Task: estimate the TASK result for O_i near the a-HfO2/a-Al2O3 interface (1.8 Å into the amorphous HfO2 from interface 1, bonded to 2 Al + 1 O at charge +2, bonded to 4 Al at charge -2) (remark: one site in one model; shallow levels aren't counted; the defect moves or rebonds away from this site; its depth differs with its charge).
Answer: stable charge with the Fermi level at the VBM of amorphous HfO2 1 e and stable charge with the Fermi level at the CBM of amorphous HfO2 -2 e